| formula | symmetry | system | method | remark | result |
|---|---|---|---|---|---|
| Ru2HgSi | P4/mmm | (110) surface, 4.1 Å film | GGA-PBEsol | - | mean distance to the nearest neighbour 2.535 Å; distance between the film's outermost nuclei 2.425 Å; shortest distance between two atoms 2.411 Å |
| monoclinic Cd4BeSe2Te3 | Cm, monoclinic | - | GGA-PBEsol | - | formation energy -0.4 eV/atom |
| (110) tetragonal WSi2 surface | I4/mmm, tetragonal | 4.6 Å slab | GGA-PBE | - | density of states within about 0.2 eV of the Fermi level 0.783 states/eV per atom |
| (0001) trigonal Al3Cu2 surface | P-3m1, trigonal | 10.1 Å slab | revPBE | doubtful: the k-mesh, or the interpolation on it, may be too coarse | density of states within about 0.2 eV of the Fermi level 0.426 states/eV per atom |
| AlTa4C3 MAX phase | - | Hg dopant on an Al site, with 12.5% mercury | GGA-PBEsol | - | density of states within about 0.4 eV of the Fermi level 0.260 states/eV per atom |
| bcc Fe | Im-3m, cubic | substitutional Ag dopant, 1 in every 32 substituted | r²SCAN | doubtful | net spin moment of the cell 82.3 μB |
| (10-10) hexagonal WN surface | P63mc, hexagonal | 5.0 Å slab | AM05 | doubtful: it includes the strain energy of another functional's geometry | surface energy 1.4 J/m2 |
| Mo3WS4Se4 | R3m | sheet, 1 layer | r2SCAN+D3(BJ) | doubtful | electron affinity 3.7 eV |